Computed values

| formula | symmetry | case | functional | remark | result |
|---|---|---|---|---|---|
| Cs3RbAs4O8 | Pm | - | PBE+D3(BJ) | - | volume per atom 21.5 Å³ per atom |
| Ti2CN | R-3m | (10-10) surface, 3.5 Å film | PW91 | - | calculated bandgap energy 0.00 eV |
| Ga2AlP2As | P3m1 | neutral As vacancy, 24-atom cell, from the pure elements | rSCAN | doubtful: it includes the strain energy of another functional's geometry | formation energy 3.45 eV |
| Ni2Cu3 | C2/m | (100) surface, 7.2 Å film | PBEsol | - | average nearest-neighbour interatomic distance 2.416 Å; z_max − z_min of the slab's atomic positions 6.249 Å; shortest interatomic distance d_min 2.407 Å |
| tetragonal LaGeSn | #119 | - | LDA | - | N(E) within ~0.2 eV of EF 0.388 states/eV per atom |
| β-niobium subnitride | - | V_Nb^{0} defect, nitrogen-rich, 27 atoms/cell | MACE-MPA-0 (machine-learned potential) | - | formation energy 1.24 eV |
| cubic ordered BeSe0.25S0.75 | #215 | - | PBEsol | doubtful: it includes the strain energy of another functional's geometry | ΔH_mix relative to BeSe (F-43m) and BeS (F-43m) 11.44 meV/atom |
| Sn4S7Se | Pm | Sb substituting for Sn (site 4 of 4), 1 in 8 | PBE+D3(BJ) | doubtful: the moment doesn't fit the electron count, so bands are partly filled on this k-mesh | total magnetization of the cell 0.558 μB; largest single-site spin moment (m_max) 0.082 μB |